{"compound": "amorphous Si3N4, surface groups: 4.3 NH2/nm² + 4.3 NH/nm²", "system": "reaction [C6H5S]* + Ru(tmm)(CO)3 → [C6H5S]Ru(tmm)(CO)2* + CO (Ru(tmm)(CO)3 = tricarbonyl(trimethylenemethane)ruthenium) at a full inhibitor layer of benzenethiol (bound by PhSH + NH2* → C6H5S* + NH3; 3.4 per nm²), less one molecule per cell,, 1.16 nm² slab cell, gas phase at 10 Pa", "method": "transition-state theory on r2SCAN+rVV10", "remark": "not checked against measurements; its edge-sharing tetrahedra may be unusually reactive; no saddle was found; one patch of a glass that a learned potential made; the products lie above the transition state; the slab has a lower form; with estimated vibrations", "log10(net TOF / s⁻¹) at 150 °C, without competing reactions": -19.2, "log10(net TOF / s⁻¹) at 250 °C, without competing reactions": -15.4, "log10(net TOF / s⁻¹) at 350 °C, without competing reactions": -12.7}
{"compound": "CuAu-type GaInAs2", "system": "missing Ga atom (VGa), alloy with ordered site occupancies, energetically preferred defect structure taken separately for each charge", "method": "DD-r2SCAN", "remark": "the spin is unsure; not checked against measurements", "relaxation volume ΔV_rel of the -1 charge state, Fermi energy at the valence band edge [Å3]": -10.4, "defect relaxation volume in charge state -1 at EF = E_CBM [Å3]": -26.4, "change in formation energy per unit tensile biaxial strain in the (001) plane for charge state -1 with the Fermi level at the valence band maximum [meV/%]": 28, "lower limit over orientations of the formation energy vs. tensile strain slope, [100] uniaxial stress in the tetragonal setting, charge -1, Fermi energy at the valence band edge [meV/%]": -4, "formation energy change per unit tensile strain under uniaxial stress along [100] (tetragonal axes), highest value over orientations, q = -1, EF at the valence band maximum [meV/%]": 31}
{"compound": "ethanoic acid adsorbed on the clean (111) face of Cu2O", "system": "associative (non-dissociative) adsorption at 0.81 nm⁻²", "method": "rev-vdW-DF2//r2SCAN+rVV10", "energy of adsorption, negative when adsorption is favorable [eV]": -1.43}
{"compound": "non-crystalline In–Ga–Zn oxide with [In]:[Ga]:[Zn] = 3:1:1", "system": "O atom (bonded to 2 In and 1 Ga; 2.43 Å from the defect) at interstitial H (charge -1; as H on metal; nearest metals Zn at 1.6 Å, Zn at 1.7 Å, In at 2.6 Å, In at 2.7 Å and In at 3.5 Å)", "method": "LAK on r2SCAN geometries", "remark": "such values missed their lab check; a learned potential made the glass; usually not the lowest form at this charge; includes a lasting rearrangement of the glass", "¹⁷O QCC (C_Q) [MHz]": 2.67}